Ti3InN [Pm-3m], (111) surface
functional: r2SCAN meta-GGA
surface energy per unit area: 1.87 J m-2

4H-ZnS (21-30) surface
functional: r2SCAN meta-GGA
surface energy per unit area: 0.56 J m-2

Bi4GeSe7 [P-3m1], (10-13) surface
functional: r2SCAN+D4
surface energy per unit area: 0.41 J m-2

La2PdGe (100) surface [P2_1/m, monoclinic]
functional: r2SCAN meta-GGA
surface energy per unit area: 0.67 J m-2

PrNi2Ge2 (105) surface [I4/mmm, tetragonal], no spin
functional: r2SCAN meta-GGA
surface energy per unit area: 1.28 J m-2

SrLaNiRuO6 (110) surface [Pc, monoclinic]
functional: r2SCAN meta-GGA
remark: may be polar
surface energy per unit area: 1.47 J m-2

cubic N2O4 (310) surface
functional: r2SCAN+rVV10
surface energy per unit area: 0.16 J m-2

Hf5ZrN4 [C2/m], (001) surface
functional: r2SCAN+rVV10
surface energy per unit area: 2.64 J m-2

Li3W2N5 (121) surface [I4_1, tetragonal]
functional: r2SCAN meta-GGA
remark: perhaps lowered by a distortion
surface energy per unit area: 0.97 J m-2

SrAg9Ga2 (112) surface [I4_1/amd, tetragonal]
functional: r2SCAN meta-GGA
surface energy per unit area: 0.91 J m-2

SmPt2Cu3 (20-21) surface [P6/mmm, hexagonal]
functional: r2SCAN meta-GGA
surface energy per unit area: 1.59 J m-2

CaNiGe2 (110) surface [Cmcm, orthorhombic], no spin
functional: DFT (PBEsol)
surface energy per unit area: 0.99 J m-2

Hf3Zr5N8 (12-32) surface [R-3m, rhombohedral]
functional: DFT-LDA
surface energy per unit area: 2.60 J m-2

Li2InBi (110) surface [Fm-3m, cubic]
functional: r2SCAN+rVV10
surface energy per unit area: 0.52 J m-2

Ca2YNbO6 (10-1) surface [P2_1/c, monoclinic]
functional: r2SCAN meta-GGA
surface energy per unit area: 1.17 J m-2

ScIr7 (331) surface [Fm-3m, cubic]
functional: r2SCAN meta-GGA
surface energy per unit area: 2.75 J m-2